MgIr₇ (space group #225) by r²SCAN -> cell volume per atom 14.2 Å^3/atom